First-principles data

Formula; Space group; Case; Theory; Result
Y5Te; P4/mmm, No. 123; (110)-oriented surface, 8.0 Å thick; r²SCAN; work function 3.0 eV
Sr3MoO6; R-3, No. 148; neutral V_O defect (site 1 of 2), 40-atom host supercell; r²SCAN; net spin moment of the cell 2 μB